DFT results

gas-phase GeH(OH)2 fragmenting into Ge(OH)2 and atomic hydrogen | PBE0-D3(BJ)//ωB97X-D3(BJ) (remark: not checked against measurements) | bond cleavage energy at 0 K: 1.10 eV
amorphous oxide with a metal composition of In:Ga:Zn = 5:1:3, Zn atom (bonded to 4 O; 3.57 Å from the defect) at interstitial H (charge -1; as H on metal; nearest metals In at 1.8 Å, In at 2.3 Å, In at 2.4 Å, Zn at 2.7 Å and In at 3.4 Å) | HSE06 on r²SCAN geometries (remark: such values missed their lab check; a learned potential made the glass; usually not the lowest form at this charge; includes a lasting rearrangement of the glass) | QCC C_Q for Zn-67: 20.3 MHz
a 4-layer stack of InSe in AbbA BccB CaaC AbbA stacking, sites lettered from the bottom, anions in capitals | rev-vdW-DF2 with spin-orbit coupling (remark: not checked against measurements) | layer-resolved CBM weight (layer 1, numbered bottom to top): 21 % | layer-resolved CBM weight (layer 2, numbered bottom to top): 26 % | layer-resolved CBM weight (layer 3, numbered bottom to top): 28 % | layer-resolved CBM weight (layer 4, numbered bottom to top): 25 %
non-crystalline In-Zn oxide of metal composition In:Zn = 5:1, In atom (neighbours O at 2.01, 2.11, 2.12, 2.14 and 2.21 Å; nearest metal In at 3.15 Å; 5.15 Å from the defect) at an O vacancy (charge +1; the missing O was bonded to 1 In and 2 Zn; nearest metals Zn at 1.8 Å, In at 2.0 Å, Zn at 2.3 Å, In at 3.1 Å and In at 3.6 Å) | HSE06 on r²SCAN geometries (remark: not checked against measurements; a learned potential made the glass; it may ionize in a larger cell; this method's Ga and In couplings were 30 to 70% too small in two measured radicals; the isotropic part lacks core polarization; this form is never the stable one in HSE06) | isotropic hyperfine interaction with the indium-115 nucleus: 60.9 MHz | principal ¹¹⁵In hyperfine coupling constant of least magnitude: 58.1 MHz | ¹¹⁵In hyperfine coupling tensor principal component (intermediate in magnitude): 58.5 MHz | ¹¹⁵In hyperfine coupling tensor principal component (largest in magnitude): 66.1 MHz
beta-Ga2O3, Mg_{Ga}–H_{i}, ground-state configuration in each charge state | HSE06 (remark: the supercell may bias an open shell's anisotropy; not checked against measurements) | dE_f/dε_∥ ((001) biaxial strain, tension positive, charge state +1, EF = E_VBM): -103 meV/% | strain derivative of the defect formation energy under uniaxial tension along [100], charge state +1, Fermi level at the VBM: -40 meV/%
InGaZnO4 in the amorphous state, O atom (bonded to 2 In and 1 Ga; 2.54 Å from the defect) at an O vacancy (charge +2; the missing O was bonded to 2 In and 2 Zn; nearest metals Zn at 2.1 Å, In at 2.3 Å, In at 2.4 Å, Zn at 2.6 Å and Ga at 3.2 Å) | HSE06 on r²SCAN geometries (remark: such values missed their lab check; a learned potential made the glass) | nuclear quadrupole coupling constant C_Q of ¹⁷O: 4.29 MHz
monoclinic HfO2 (P21/c), Ba on Hf's site, net spin 1 μB at charge -1 and 0 μB at charge -2 | DD-r²SCAN (remark: one charge is never the lowest (negative U); the host also self-traps holes; such values missed their lab check) | vertical emission energy for radiative capture of a hole by the defect in charge state -2: 0.71 eV | optical ionization energy (vertical) for hole detrapping from charge -1: 3.71 eV
intralayer interstitial Co in free-standing monolayer WS2 (2H phase) | HSE06 (remark: the same atoms are lower as another defect; such values missed their lab check) | (2+/+) thermodynamic transition level above the valence band edge: -0.28 eV | (2+/+) thermodynamic transition level below the conduction band edge: 2.64 eV | ε(+2/+1) − E_vac: -6.40 eV | (+/0) thermodynamic transition level above the valence band edge: 0.71 eV | (+/0) thermodynamic transition level below the conduction band edge: 1.65 eV | ε(+1/0) − E_vac: -5.41 eV
non-crystalline In-Zn oxide of metal composition In:Zn = 1:1, O atom (neighbours Zn at 1.94 Å (which has 4 O), Zn at 1.97 Å (4 O), In at 2.13 Å (6 O); 2.43 Å from the defect) at an O vacancy (charge +2; the missing O was bonded to 4 In; nearest metals In at 2.1 Å, In at 2.3 Å, In at 2.3 Å, In at 2.6 Å and Zn at 3.0 Å) | r²SCAN ΔSCF (remark: not checked against measurements; a learned potential made the glass; without the cell's charged background, about 0.2 eV higher per unit of positive charge) | EB(O 1s) − ⟨EB(O 1s, defect-free film)⟩: -0.66 eV
the reaction SiClOH* → OH* + SiCl* on Mo/Si-terminated tetragonal MoSi2(110) | r²SCAN+rVV10//rev-vdW-DF2 (remark: not checked against measurements) | surface reaction energy ΔE, each adsorbate in its own cell: 0.08 eV
the gas-phase dissociative electron attachment e⁻ + SnH(NH2)2 → SnH(NH2)⁻ + NH2 | B2GP-PLYP-D3(BJ)//ωB97X-D3(BJ) (remark: not checked against measurements) | thermochemical onset at 0 K: 1.06 eV
H2PO4⁻-mediated Al–O bond scission in the Al2O3 model cluster Al(OH)2(H2O)-OAl(OH)2(H2O) in water, microsolvated by 3 extra waters, 1 mol/L etchant, metal binds the entering ligand first | r²SCAN-D4/SMD//B3LYP-D4 (remark: this method missed its lab check; the metal has fewer neighbors than in many solids, so may react far more easily than its film; the metal may hold too few waters; ωB97M-V's barriers on metals are below measured ones; forms with a further bridge, which can be much lower, were left out) | activation free energy at 25 °C (largest rise from the reactants or any earlier minimum): 38.5 kJ mol⁻¹ | log10 of the pseudo-first-order Eyring rate constant per bond in s⁻¹ at 25 °C and 1 mol/L etchant: 6.0